DFT results

At the r²SCAN level, C at the asymmetric 33.6° grain boundary (-2 -13 5)/(-3 -3 2) (Σ33) in bcc Mo (lowest arrangement found, 5.73 solute atoms per nm²) (remark: a lower structure may exist) shows a closest C-Mo approach of 2.02 Å, a mean Bader charge on solute C of -1.52 e and an average Voronoi volume of the C solute atoms of 10.1 Å^3.